Calculated properties

Q: What does r²SCAN+rVV10 with HSE06 band edges give for a bilayer with InOCl on top of PtSe2 (remark: this method failed a lab check: barrier for holes)?
A: The valence band offset (PtSe2 relative to InOCl) is 2.84 eV.

Task: estimate the r²SCAN+rVV10 with HSE06 band edges result for a bilayer with GeS on top of MoTe2 (remark: this method failed a lab check: barrier for holes).
Answer: valence band offset (MoTe2 relative to GeS) 0.372 eV

Q: What does r²SCAN+rVV10 with HSE06 band edges give for CdCl2 on Bi2Te3 (remark: this method failed a lab check: barrier for holes)?
A: The valence band offset (Bi2Te3 relative to CdCl2) is 3.32 eV.

Task: estimate the r²SCAN+rVV10 with HSE06 band edges result for a bilayer with Mo0.75W0.25Te2 on top of MgAl2Se4 (remark: this method failed a lab check: barrier for holes).
Answer: valence band offset (MgAl2Se4 relative to Mo0.75W0.25Te2) -0.420 eV

Q: What does r²SCAN+rVV10 with HSE06 band edges give for a bilayer with SnSe on top of GaS (remark: this method failed a lab check: barrier for holes)?
A: The valence band offset (GaS relative to SnSe) is -2.13 eV.

Task: estimate the r²SCAN+rVV10 with HSE06 band edges result for a bilayer with MgI2 on top of HfS2 (remark: this method failed a lab check: barrier for holes).
Answer: valence band offset (HfS2 relative to MgI2) -0.121 eV

Task: estimate the r²SCAN+rVV10 with HSE06 band edges result for a bilayer with SnS2 on top of phosphorene (remark: unreliable, as it has next to no gap; this method failed a lab check: barrier for holes).
Answer: valence band offset (phosphorene relative to SnS2) 1.84 eV

Task: estimate the r²SCAN+rVV10 with HSE06 band edges result for GaS on WTe2 (remark: this method failed a lab check: barrier for holes).
Answer: valence band offset (WTe2 relative to GaS) 2.10 eV

Task: estimate the r²SCAN+rVV10 with HSE06 band edges result for CaI2 on ZrSe3 (remark: this method failed a lab check: barrier for holes).
Answer: valence band offset (ZrSe3 relative to CaI2) 1.31 eV

Task: estimate the r²SCAN+rVV10 with HSE06 band edges result for a bilayer with Mo0.5W0.5S2 on top of WS2 (remark: this method failed a lab check: barrier for holes).
Answer: valence band offset (WS2 relative to Mo0.5W0.5S2) 0.228 eV

Q: What does r²SCAN+rVV10 with HSE06 band edges give for a bilayer with MgCl2 on top of Cu2WS4 (remark: this method failed a lab check: barrier for holes)?
A: The valence band offset (Cu2WS4 relative to MgCl2) is 2.83 eV.

Q: What does r²SCAN+rVV10 with HSE06 band edges give for a bilayer with phosphorene on top of GaTe (remark: this method failed a lab check: barrier for holes)?
A: The valence band offset (GaTe relative to phosphorene) is -0.312 eV.

Q: What does r²SCAN+rVV10 with HSE06 band edges give for a bilayer with PbBi2Te4 on top of PtS2 (remark: this method failed a lab check: barrier for holes)?
A: The valence band offset (PtS2 relative to PbBi2Te4) is -1.25 eV.

Task: estimate the r²SCAN+rVV10 with HSE06 band edges result for MoSTe on BiOI (remark: unreliable, as it has next to no gap; this method failed a lab check: barrier for holes).
Answer: valence band offset (BiOI relative to MoSTe) -1.82 eV

Task: estimate the r²SCAN+rVV10 with HSE06 band edges result for a bilayer with ZrSe3 on top of phosphorene (remark: this method failed a lab check: barrier for holes).
Answer: valence band offset (phosphorene relative to ZrSe3) 0.452 eV

Task: estimate the r²SCAN+rVV10 with HSE06 band edges result for a bilayer with HfNI on top of MoSeTe (remark: this method failed a lab check: barrier for holes).
Answer: valence band offset (MoSeTe relative to HfNI) 0.272 eV